Computed values

crystal & symmetry & system & method & remark & result \\
\hline
FeCoB2 & Pmn21, No. 31 & - & PBEsol & - & longest Fe bond length in the first coordination shell 2.129 Å \\
Fe5Co2 & Fmmm, No. 69 & - & PBEsol & - & longest Fe bond length in the first coordination shell 2.434 Å \\
FeTeSe & Pmn21, No. 31 & uniaxial strain ε = -0.75% along [010] & PBEsol & - & longest Fe bond length in the first coordination shell 2.477 Å; average transverse strain 0.185 % \\
orthorhombic FeSe & Cmme, No. 67 & (001) biaxial strain, ε = -0.75% & rVV10 & - & longest Fe bond length in the first coordination shell 2.625 Å; out-of-plane strain ε_⊥ for the (001) orientation 0.646 % \\
MnFe2Co2Ni7 & Amm2, No. 38 & - & PBEsol & - & longest Fe bond length in the first coordination shell 2.491 Å \\
B27 FeB & - & (100) biaxial strain, ε = +1.2% & PBE & - & longest Fe bond length in the first coordination shell 2.175 Å; out-of-plane strain ε_⊥ for the (100) orientation -1.397 % \\
Bi2RuFeO6 & C2/m, No. 12 & P = 1.5 GPa & r²SCAN & - & longest Fe bond length in the first coordination shell 2.000 Å; relative change in volume ΔV/V_0 -1.096 % \\
MnFeGa2F10 & C2/m & +1.5% biaxial strain in the (001) plane & PBE & - & longest Fe bond length in the first coordination shell 1.917 Å; out-of-plane strain ε_⊥ for the (001) orientation -1.849 % \\
Mn2FeCo & Immm, No. 71 & (001) biaxial strain, ε = +2.4% & PBEsol & - & longest Fe bond length in the first coordination shell 2.456 Å; out-of-plane strain ε_⊥ for the (001) orientation -1.653 % \\
MnFe4Co3 & Cmm2, No. 35 & (001) biaxial strain, ε = +0.75% & PBE & - & longest Fe bond length in the first coordination shell 2.477 Å; out-of-plane strain ε_⊥ for the (001) orientation -0.532 % \\
Na4FeO3 & Cc, No. 9 & uniaxial strain ε = -1% along [001] & r²SCAN & - & longest Fe bond length in the first coordination shell 1.885 Å; average transverse strain 0.209 % \\
MnFe7 & P2/m, No. 10 & (001) biaxial strain, ε = +2% & PBE & - & longest Fe bond length in the first coordination shell 2.500 Å; out-of-plane strain ε_⊥ for the (001) orientation -1.525 % \\
Sc4Fe2InAl & Pmmm, No. 47 & (010) biaxial strain, ε = -1.2% & PBE & - & longest Fe bond length in the first coordination shell 2.722 Å; out-of-plane strain ε_⊥ for the (010) orientation 0.827 % \\
Y3Sc3FeSb2 & Amm2 & - & r²SCAN & - & longest Fe bond length in the first coordination shell 2.903 Å \\
MnFe2Pt4Ni5 & Pmm2 & -2% biaxial strain in the (100) plane & LDA & - & longest Fe bond length in the first coordination shell 2.658 Å; out-of-plane strain ε_⊥ for the (100) orientation 2.431 % \\
MnFeCo2Ni4 & Pmm2, No. 25 & (010) biaxial strain, ε = -0.5% & PBE & - & longest Fe bond length in the first coordination shell 2.518 Å; out-of-plane strain ε_⊥ for the (010) orientation 0.596 % \\
NiFe & C2/m, No. 12 & (001) biaxial strain, ε = +0.75% & PBEsol & - & longest Fe bond length in the first coordination shell 2.554 Å; out-of-plane strain ε_⊥ for the (001) orientation -0.726 % \\
Fe3Ni3C2 & C2, No. 5 & uniaxial strain ε = -1.5% along [001] & PBEsol & - & longest Fe bond length in the first coordination shell 1.885 Å; average transverse strain 0.529 % \\
Fe5Ni2 & C2/m, No. 12 & (001) biaxial strain, ε = -2.4% & PBE & - & longest Fe bond length in the first coordination shell 3.130 Å; out-of-plane strain ε_⊥ for the (001) orientation 1.528 % \\
MnFePt2 & Pmmm, No. 47 & uniaxial strain ε = -0.8% along [010] & PBE & - & longest Fe bond length in the first coordination shell 2.787 Å; average transverse strain 0.297 % \\
Fe2InP & P21, No. 4 & (100) biaxial strain, ε = -1.6% & PBEsol & - & longest Fe bond length in the first coordination shell 2.272 Å; out-of-plane strain ε_⊥ for the (100) orientation 1.732 % \\
NaFeSn2O6 & C2/c, No. 15 & (001) biaxial strain, ε = +0.8% & r²SCAN & not the ground state & longest Fe bond length in the first coordination shell 2.069 Å; out-of-plane strain ε_⊥ for the (001) orientation -0.927 % \\
RuFeTe2Se2 & P2/m, No. 10 & (100) biaxial strain, ε = +1.5% & PBE & doubtful & longest Fe bond length in the first coordination shell 2.544 Å; out-of-plane strain ε_⊥ for the (100) orientation -1.072 % \\
Fe2PtNi & Cmmm, No. 65 & (010) biaxial strain, ε = -2% & PBEsol & - & longest Fe bond length in the first coordination shell 2.591 Å; out-of-plane strain ε_⊥ for the (010) orientation 1.898 % \\
FeNi5O6 & C2/m & +1% biaxial strain in the (001) plane & PBE & not the ground state & longest Fe bond length in the first coordination shell 2.153 Å; out-of-plane strain ε_⊥ for the (001) orientation -1.133 % \\
Fe4Se3Te & Pmm2, No. 25 & (001) biaxial strain, ε = +1% & PBEsol & - & longest Fe bond length in the first coordination shell 2.592 Å; out-of-plane strain ε_⊥ for the (001) orientation -0.746 % \\
Fe2PtNi5 & Pmmm, No. 47 & (100) biaxial strain, ε = -2.4% & PBEsol & - & longest Fe bond length in the first coordination shell 2.584 Å; out-of-plane strain ε_⊥ for the (100) orientation 2.678 % \\
Fe2Ga3Al3 & P2/m & +1% biaxial strain in the (001) plane & PBE & - & longest Fe bond length in the first coordination shell 2.779 Å; out-of-plane strain ε_⊥ for the (001) orientation -0.682 % \\
MnFeNi2 & Pmmm, No. 47 & (010) biaxial strain, ε = +1.5% & PBEsol & - & longest Fe bond length in the first coordination shell 2.514 Å; out-of-plane strain ε_⊥ for the (010) orientation -1.481 % \\
Fe5Ni3 & C2 & -4.5% uniaxial strain along [010] & PBEsol & - & longest Fe bond length in the first coordination shell 2.544 Å; average transverse strain 1.928 % \\
Fe3Co & Cmmm, No. 65 & - & PBE & - & longest Fe bond length in the first coordination shell 2.475 Å \\
FeCo2Pt & Pmm2, No. 25 & uniaxial strain ε = +2.4% along [010] & PBEsol & - & longest Fe bond length in the first coordination shell 2.623 Å; average transverse strain -0.569 % \\